amorphous mixed oxide of indium, gallium and zinc in the atomic proportions 3:2:1, Ga atom (bonded to 4 O at 1.82 to 1.90 Å), defect-free, melt-quenched sample 3 by LAK on r2SCAN geometries (remark: such values missed their lab check; a learned potential made the glass) -> nuclear quadrupole coupling constant C_Q of ⁷¹Ga -20.7 MHz
the gas-phase protolysis Pt(CH3)Cl(CO)2 + HCl → PtCl2(CO)2 + CH4 by ωB97M-V//ωB97X-D3(BJ) (remark: this method missed its lab check on activation energies) -> ΔH‡(298 K) relative to separated reactants on the singlet surface 127.2 kJ/mol
Ru(0001), with a full layer of H in fcc hollows, C atom (in C8H23N2Si; bonded to 2 H, N and C; C-N 1.50 Å, C-C 1.51 Å; one of 2 alike) of reacted SiH2(NEt2)2 (turned into C8H23N2Si (with H from the slab, on Ru)), coverage 0.63 per nm² by RPBE ΔSCF on r2SCAN+rVV10 geometries (remark: not checked against measurements; other products may be lower) -> core-level C 1s binding-energy shift (relative to C bonded to 2 H, N and C in gaseous SiH2(NEt2)2, after adding the adsorbate-free surface's work function) 0.36 eV
amorphous Ga-Zn mixed oxide with a molar Ga-to-Zn ratio of 5:1, Zn atom (bonded to 4 O at 1.94 to 2.00 Å), defect-free, melt-quenched sample 7 by r2SCAN with semicore states (remark: such values missed their lab check; a learned potential made the glass) -> C_Q(⁶⁷Zn) 16.2 MHz
lone calcium adatom on suspended monolayer 1H-MoSe2 with one Mo and three of its coordinating Se atoms missing, cut from the upper surface by r2SCAN+rVV10 (remark: this method missed its lab check) -> adsorption energy at the most stable site, relative to the isolated atom (positive = bound) 4.33 eV, energy relative to bulk Ca at its deepest site -2.10 eV, most favorable site energy, adatom on the perfect sheet as reference -2.91 eV
pristine Cu(100), ordered monolayer of C6H6O (R-OH → RO* + ½ H2, R = phenyl), grafting density 3.94 molecules/nm², 2 per simulation cell by rev-vdW-DF2 (remark: not checked against measurements) -> ΔE_rxn per molecule (vs uncoated surface + gas, negative if favourable) -0.81 eV, area-normalized reaction energy with respect to the uncoated substrate and the vapor (negative values favorable) -3.2 eV/nm², Φ_bare 4.82 eV
loss of H⁺ and H2O from [Ce(C4H4O6)(H2O)6]²⁺ to give [Ce(C4H4O6)(OH)(H2O)4]⁺ in aqueous solution, ligand, in any protonation state: L-tartrate by ωB97M-V/SMD//B3LYP-D4 with 12 explicit outer waters (remark: this method missed its lab check; the method's mean absolute error on like measurements is 1.6 log units) -> −log K_a at 25 °C -0.3, standard reaction Gibbs energy at 25 °C -1.8 kJ/mol
4H-SiC [P63mc], Pt on Si's site, 4H polytype, charge 0, spin 1, on the hexagonal site of Si, about Cs symmetry, nucleus: C with 4 Si at 1.88 to 1.89 Å, 4.75 Å from the atom with the most spin, mean of 2 alike by HSE06 (remark: the ground state is unsure) -> ¹³C Fermi contact term a 6.54 MHz, axial component b of the carbon-13 hyperfine tensor (A∥ = a + 2b) 1.07 MHz, Voronoi spin population of the atom 0.019 electrons, integrated s spin density inside the atomic PAW sphere 0.002 electrons, site-projected net spin of p character (PAW sphere) 0.011 electrons
W [Pm-3n, cubic], Ni dissolved by PBEsol on r2SCAN geometries (remark: the same calculation in r2SCAN missed its lab check on differences between solutes) -> activation energy for vacancy-mediated diffusion at equilibrium, referenced to the most stable site 6.51 eV
amorphous InGaZnO4, Ga atom (with a share of the trapped electrons; neighbours O at 1.84, 1.91 and 1.91 Å; nearest metal In at 2.64 Å; 1.71 Å from the defect) at an O vacancy with one H 2.2 Å away (charge -1; as H on metal; the missing O was bonded to 1 In, 1 Ga and 1 Zn; the metals nearest to the vacant site are In at 1.6 Å, Ga at 1.7 Å, Zn at 2.5 Å, Zn at 2.7 Å and Ga at 3.7 Å) by LAK ΔSCF on r2SCAN geometries (remark: not checked against measurements; a learned potential made the glass; metals trap two of the electrons, and in HSE06 such forms are almost never as stable as charge +1; without the cell's charged background, about 0.2 eV higher per unit of positive charge) -> E_B(Ga 2p) − ⟨E_B(Ga 2p, defect-free film)⟩ -0.16 eV
aqueous conversion of [Ru(C6H4O2)3]³⁻ (octahedral, doublet, ligand bound by 6 phenolic O) to [Ru(C6H4O2)2(C6H5O2)(OH)]³⁻ (octahedral, doublet, ligand bound by 5 phenolic O, protonated at phenolic O), balanced by liquid water; ligand, in any protonation state: catecholate by ωB97M-V/SMD//B3LYP-D4 with 12 explicit outer waters and a learned potential's vibrations (remark: not checked against measurements; unsure by about 10 kJ/mol) -> standard Gibbs free energy change at 25 °C 6.0 kJ/mol
rock-salt TaC [Fm-3m, cubic], tungsten atom occupying a tantalum lattice site next to a tantalum monovacancy, lowest-energy state along the hop path by RPBE (remark: a rival form or path lies close; not checked against measurements) -> defect relaxation volume -4.1 Å³
amorphous In-Ga-Zn oxide (In:Ga:Zn = 2:3:1), O atom (bonded to 1 Ga and 2 Zn; 1.84 Å from the defect) at interstitial H (charge -1; as a hydroxyl; nearest metals Ga at 2.3 Å, In at 2.8 Å, In at 2.8 Å, In at 2.9 Å and Ga at 2.9 Å) by r2SCAN (remark: not checked against measurements; a learned potential made the glass; metals trap two of the electrons, and in HSE06 such forms are almost never as stable as charge +1; includes a lasting rearrangement of the glass; without the cell's charged background, about 0.2 eV higher per unit of positive charge; with the core hole its sign may differ) -> initial-state O 1s binding energy relative to the average for oxygen in the defect-free film 0.12 eV, O 1s binding energy shift without final-state effects, relative to the same atom in the absence of the defect 0.18 eV
(111)-oriented polar orthorhombic HfO2 (space group Pca2_1) between short-circuited (0001)-oriented ruthenium electrodes, 6 cation planes thick, hcp Ru strained to fit the film, abrupt single-domain model, polarization counted from cubic fluorite, with 1 O added for each outermost cation at its top interface, polarized toward the top interface, planes counted from the interface that the polarization points away from by r2SCAN+rVV10 (remark: not checked against measurements) -> average Bader charge of the cations in cation plane 1 2.57 e, average Bader charge of the cations in cation plane 2 2.66 e, average Bader charge of the cations in cation plane 3 2.66 e, average Bader charge of the cations in cation plane 4 2.66 e, average Bader charge of the cations in cation plane 5 2.65 e, average Bader charge of the cations in cation plane 6 2.65 e
amorphous Ga-Zn mixed oxide with a molar Ga-to-Zn ratio of 2:1, O atom (bonded to 3 Ga; 3.49 Å from the defect) at interstitial H (charge +1; as a hydroxyl; nearest metals Zn at 2.4 Å, Ga at 2.4 Å, Ga at 2.5 Å, Zn at 2.6 Å and Ga at 2.7 Å) by HSE06 on r2SCAN geometries (remark: such values missed their lab check; a learned potential made the glass) -> ¹⁷O C_Q 3.79 MHz
short-circuited Pt(111)/wurtzite Al0.67Sc0.33N(0001)/Pt(111) capacitor, 8 cation planes, zigzag-chain alloy, strained fcc platinum electrodes, atomically sharp interfaces, single domain, Ta interlayer substituting the first metal plane of the top electrode, polarization pointing toward the top electrode by PBEsol on r2SCAN+rVV10 geometries (remark: not checked against measurements; an electrode reconstructed) -> top-interface electron Schottky barrier shift with respect to the unmodified interface -0.37 eV
gaseous SiF(NH3), name: amminefluorosilicon by G0W0@ωB97X-D3(BJ)//ωB97X-D3(BJ) (remark: not checked against measurements) -> negative of the energy of occupied level 7 relative to vacuum, counted from the highest, degenerate levels grouped 15.2 eV, negative of the energy of occupied level 8 relative to vacuum, counted from the highest, degenerate levels grouped 17.3 eV, negative of the energy of occupied level 9 relative to vacuum, counted from the highest, degenerate levels grouped 18.8 eV, negative of the energy of occupied level 10 relative to vacuum, counted from the highest, degenerate levels grouped 29.9 eV, negative of the energy of occupied level 11 relative to vacuum, counted from the highest, degenerate levels grouped 35.7 eV
the gas-phase ligand exchange MoOCl4 + In(CH3)3 → MoO(CH3)Cl3 + In(CH3)2Cl by ωB97M-V//ωB97X-D3(BJ) -> Eckart tunneling correction factor for the highest transition state at 100 °C 1, Eckart tunneling correction factor for the highest transition state at 200 °C 1, Eckart tunneling correction factor for the highest transition state at 300 °C 1, Eckart tunneling correction factor for the highest transition state at 400 °C 1
pristine Co(0001), C atom (bonded to H and 2 C, and to Co of the surface; C-C 1.43 to 1.44 Å, C-surface Co 2.36 Å; one of 2 alike) of intact adsorbed PhSH, adsorbate coverage of 1.19 per nm² by PBEsol ΔSCF on r2SCAN+rVV10 geometries (remark: not checked against measurements; at best metastable, as a reacted form is lower) -> core-level C 1s binding-energy shift (relative to C bonded to H and 2 C in gaseous PhSH, C-C 1.39 to 1.40 Å, after adding the adsorbate-free surface's work function) -0.36 eV
wurtzite GaN, zinc atom occupying a gallium lattice site next to a gallium monovacancy, total spin moment of 2 μB in the 0 charge state and 3 μB in the -1 charge state, with a metastable structure in the 0 charge state by HSE06 (remark: the same atoms are lower as another defect; may be a broken-symmetry spin state; the spin is unsure; the carrier's state changes on the way, so the curve is extrapolated; the carrier changes its orbital on the way; from an extrapolated curve; such barriers missed their lab check, and real ones can be far lower) -> classical electron-capture energy barrier from the crossing of the configuration-coordinate curves, initial charge 0 2.09 eV
bare RuO2(110), etch step *Ru + *OH + HBr(g) → *Ru-Br + H2O(g) (HBr turning OH into H2O; once the site has reacted with 1 HBr), 1.18 nm² cell by r2SCAN+rVV10 (remark: not checked against measurements; r2SCAN+rVV10's magnetism here may be an artefact) -> reaction energy from the separated reactants to the separated products 0.70 eV, most favorable ΔE_r among the sites examined, with reactants and products both at infinite separation -0.26 eV, reaction energy before product desorption, relative to the separated reactants -1.72 eV
metal-ferroelectric-metal stack of (111)-oriented Pca2_1 Hf0.5Zr0.5O2 and Pt(111) electrodes at zero bias, 6 cation planes thick, ordered alloy, fcc Pt strained to fit the film, abrupt single-domain model, polarization counted from cubic fluorite, with 1/2 O added and 1/2 H added for each outermost cation at its top interface, polarized away from the top interface, at the interface that the polarization points away from by r2SCAN+rVV10 (remark: not checked against measurements; an electrode reconstructed) -> d(outermost film cations–first electrode plane) 3.63 Å, buckling of the interfacial electrode plane 0.25 Å, σ_Bader (electrode half next to the interface) 2.51 e/nm², average Bader charge per H atom in the film's outermost H layer 0.64 e, average Bader charge per O atom in the film's outermost O layer -1.21 e, furthest extent of the film's hydrogen beyond its last cation layer towards the electrode 1.60 Å
cubic In2O3, molybdenum atom occupying an indium lattice site next to a silicon atom occupying an indium lattice site, charge +2, spin 1, on the In site with 6 O at a mean 2.19 Å and the In site with 6 O at a mean 2.19 Å, about C1 symmetry, nucleus: In with 6 O at 2.16 to 2.33 Å, 3.41 Å from the atom with the most spin by HSE06 (remark: the isotropic part lacks core polarization) -> A_iso(¹¹⁵In) 80.5 MHz, axial component of the ¹¹⁵In hyperfine tensor, (A∥ − a_iso)/2 1.32 MHz
Al [Fm-3m], Sb migration by the vacancy mechanism, on Al's site, paired with a vacancy of Al by r2SCAN (remark: not checked against measurements) -> E_m (3D) 0.82 eV, E_saddle,max (solute hops) − E_min (solute–vacancy pair) 0.40 eV, vacancy–solute binding energy, positive for attraction 0.38 eV